Rb2SiS3 (C2/m) / a photovoltaic cell's simulation (drift-diffusion, with HSE06's gap and AMSET on r2SCAN's bands) / cell efficiency under the laser at 520 nm: 0.00 %
Cu2SiTe3 (Cc) / a photovoltaic cell's simulation (drift-diffusion, with HSE06's gap and AMSET on r2SCAN's bands) / cell efficiency under the laser at 520 nm: 11.3 % / fill factor under the laser at 520 nm: 69 % / short-circuit current per watt under the laser at 520 nm: 417 mA/W / open-circuit voltage under the laser at 520 nm: 0.39 V
GaAl4Sb5 (Imm2) / a photovoltaic cell's simulation (drift-diffusion, with HSE06's gap and AMSET on r2SCAN's bands) / cell efficiency under the laser at 520 nm: 34.6 % / fill factor under the laser at 520 nm: 83 % / short-circuit current per watt under the laser at 520 nm: 415 mA/W / open-circuit voltage under the laser at 520 nm: 1.00 V
YAlSe3 (Pm), light: 520, lifetime: 1, gap: HSE06, bands: semilocal, shift: -0.23 / a photovoltaic cell's simulation (drift-diffusion from r2SCAN+rVV10 and HSE06, with an input set by hand) (remark: with an input set by hand) / cell efficiency under the laser at 520 nm: 53.5 % / open-circuit voltage under the laser at 520 nm: 1.65 V / short-circuit current per watt under the laser at 520 nm: 406 mA/W / fill factor under the laser at 520 nm: 80 %
ZnSnAsP (Cc), light: 520, lifetime: 1, gap: HSE06, bands: semilocal / a photovoltaic cell's simulation (drift-diffusion, with HSE06's gap and AMSET on r2SCAN's bands) / cell efficiency under the laser at 520 nm: 29.5 % / open-circuit voltage under the laser at 520 nm: 0.89 V / short-circuit current per watt under the laser at 520 nm: 406 mA/W / fill factor under the laser at 520 nm: 82 %